When intermetallic Pd2MgCu3 (space group P4/mmm) (lattice fixed to that of Pd2AgCu3) is calculated with r2SCAN+SOC, the electronic density of states near the Fermi level (within about 0.2 eV) is 0.323 states/eV per atom.

We ran HSE12s on SrPdCu4 (space group P-6m2) and found that its electronic density of states near the Fermi level (within about 0.2 eV) is 0.270 states/eV per atom.

When WNi4 (space group I4/m) (+2% uniaxial strain along [100]) is calculated with DFT-r2SCAN, the electronic density of states near the Fermi level (within about 0.2 eV) is 0.854 states/eV per atom, the energy relative to the unstrained structure is 2.629 meV per atom and the applied uniaxial stress (σ > 0 for tension) is 3.899 GPa.

We ran mBEEF on MnCo2Sn (space group Fm-3m) (+1.12% shear strain between [110] and [001]) and found that its electronic density of states near the Fermi level (within about 0.2 eV) is 0.529 states/eV per atom, its mean Fermi speed is 4.232 10⁵ m/s, its degree of spin polarisation around E_F is 0.36 % and its maximum local spin moment is 3.525 μ_B. In experiments on unstrained MnCo2Sn (L2_1, Fm-3m), the ordered moment is 4 μB (for Mn).

When intermetallic Y2PtCu (space group P4/mmm) is calculated with DFT-r2SCAN, the electronic density of states near the Fermi level (within about 0.2 eV) is 0.614 states/eV per atom, the mean Fermi speed is 6.152 10⁵ m/s, the Drude ħω_p (rms average over x, y and z) is 5.790 eV, the ω_p (basal plane) is 5.598 eV, the c-axis Drude plasma frequency is 6.157 eV and the bulk resistivity × MFP, directional mean is 9.737 10⁻¹⁶ Ω m².

We ran DFT (LDA) on MnP-type NiSi ((100) biaxial strain, ε = -1%) and found that its electronic density of states near the Fermi level (within about 0.2 eV) is 0.232 states/eV per atom, its energy relative to the unstrained structure is 2.347 meV per atom and its half-trace of the in-plane stress tensor (compression negative) is -3.362 GPa.

When ZrVCN (space group R-3m) (lattice fixed to that of VTiCN) is calculated with vdW-DF-cx, the electronic density of states near the Fermi level (within about 0.2 eV) is 0.384 states/eV per atom.

We ran WC on titanium gallium nitride (Ti2GaN) (space group R-3m) and found that its electronic density of states near the Fermi level (within about 0.2 eV) is 0.426 states/eV per atom and its mean Fermi speed is 3.304 10⁵ m/s.

When intermetallic TaNbSn (space group I4mm) is calculated with rVV10, the electronic density of states near the Fermi level (within about 0.2 eV) is 0.493 states/eV per atom and the mean Fermi speed is 4.464 10⁵ m/s.

We ran MVS on CoFeMn2Y2Ge4 (space group C222) and found that its electronic density of states near the Fermi level (within about 0.2 eV) is 0.546 states/eV per atom, its degree of spin polarisation around E_F is -48.19 % and its maximum local spin moment is 3.647 μ_B.

When hafnium titanium carbide (HfTi2C) (space group Cmmm) is calculated with DFT-r2SCAN, the electronic density of states near the Fermi level (within about 0.2 eV) is 0.714 states/eV per atom, the mean Fermi speed is 3.104 10⁵ m/s, the Drude ħω_p (rms average over x, y and z) is 3.822 eV and the bulk resistivity × MFP, directional mean is 12.60 10⁻¹⁶ Ω m².

We ran DFT-r2SCAN on intermetallic AgCuGa2 (space group Pmm2) and found that its electronic density of states near the Fermi level (within about 0.2 eV) is 0.248 states/eV per atom, its mean Fermi speed is 9.213 10⁵ m/s, its Drude ħω_p (rms average over x, y and z) is 7.086 eV and its bulk resistivity × MFP, directional mean is 10.99 10⁻¹⁶ Ω m².

We ran HISS on CaCo2SiSn (space group I4mm) and found that its electronic density of states near the Fermi level (within about 0.2 eV) is 0.207 states/eV per atom.

We ran r2SCAN+rVV10 on intermetallic NbNi6Al (space group P-6m2) and found that its electronic density of states near the Fermi level (within about 0.2 eV) is 0.410 states/eV per atom.

We ran DFT-HSE06 on strontium gold antimonide (SrAuSb) (space group P-6m2) and found that its electronic density of states near the Fermi level (within about 0.2 eV) is 0.107 states/eV per atom.

We ran mBEEF on intermetallic MgZrCuAg (space group F-43m) and found that its electronic density of states near the Fermi level (within about 0.2 eV) is 0.467 states/eV per atom and its mean Fermi speed is 4.999 10⁵ m/s.

When BaCaAu2 (space group P4/mmm) is calculated with AM05, the electronic density of states near the Fermi level (within about 0.2 eV) is 0.714 states/eV per atom.

We ran DFT-HSE06 on W (space group Pm-3n) ((001) biaxial strain, ε = -1.5%) and found that its electronic density of states near the Fermi level (within about 0.2 eV) is 0.260 states/eV per atom, its energy relative to the unstrained structure is 17.05 meV per atom and its half-trace of the in-plane stress tensor (compression negative) is -11.73 GPa.

We ran DFT-HSE06 on intermetallic Sc3Ir2In (space group P4/mmm) and found that its electronic density of states near the Fermi level (within about 0.2 eV) is 0.190 states/eV per atom.

When calcium lutetium sulfide (CaLuS2) (space group P4/mmm) is calculated with WC, the electronic density of states near the Fermi level (within about 0.2 eV) is 0.280 states/eV per atom and the mean Fermi speed is 8.109 10⁵ m/s.

When C15 TiCo2 (space group Fd-3m) (+3% biaxial strain in the (110) plane, other dimensions held) is calculated with DFT (LDA), the electronic density of states near the Fermi level (within about 0.2 eV) is 1.517 states/eV per atom.

We ran OFR2 on Zr5C2N3 (space group P-6m2) (lattice fixed to that of Nb5C2N3) and found that its electronic density of states near the Fermi level (within about 0.2 eV) is 0.458 states/eV per atom.

We ran DFT-r2SCAN on FeGeO3 (space group Pmma) and found that its electronic density of states near the Fermi level (within about 0.2 eV) is 0.094 states/eV per atom, its degree of spin polarisation around E_F is -85.70 % and its maximum local spin moment is 3.537 μ_B.

When ordered Hf0.5Zr0.5SeTe (space group P-3m1) (+1% (0001) biaxial strain, out-of-plane dimension fixed) is calculated with r2SCAN+D3(BJ), the electronic density of states near the Fermi level (within about 0.2 eV) is 0.192 states/eV per atom, the energy relative to the unstrained structure is 2.103 meV per atom and the half-trace of the in-plane stress tensor (compression negative) is 1.079 GPa.